r²SCAN run on CdPd2Sm2 (space group P4/mbm, tetragonal) (remark: 4f levels left out) finished: mean binding energy of H in the voids = 0.32 eV per atom, swelling on filling with H = 5.1 %, H atoms taken up per formula unit = 2, energy above rivals once filled with H = 88 meV per atom, mean binding energy of the H that fills it = 0.32 eV
r2SCAN+U run on Mn2O6Rh (space group C2/m, monoclinic), element: H finished: mean binding energy of H in the voids = 1.20 eV per atom, swelling on filling with H = 3.1 %, H atoms taken up per formula unit = 1, energy above rivals once filled with H = 36 meV per atom, mean binding energy of the H that fills it = 1.20 eV
r²SCAN run on AcNRh (space group P42/mmc, tetragonal), element: H finished: mean binding energy of H in the voids = 0.34 eV per atom, swelling on filling with H = 1.0 %, H atoms taken up per formula unit = 0.5, energy above rivals once filled with H = -66 meV per atom, volume that each H atom adds = 1.2 Å³
r²SCAN run on URhIn (space group P-62m) finished: mean binding energy of H in the voids = 0.34 eV per atom, swelling on filling with H = 3.6 %, H atoms taken up per formula unit = 0.67, energy above rivals once filled with H = 33 meV per atom, mean binding energy of the H that fills it = 0.34 eV
r²SCAN run on LaPRh (space group I41md, tetragonal), element: H finished: mean binding energy of H in the voids = 0.34 eV per atom, swelling on filling with H = 2.1 %, H atoms taken up per formula unit = 0.5, energy above rivals once filled with H = -11 meV per atom, volume that each H atom adds = 2.6 Å³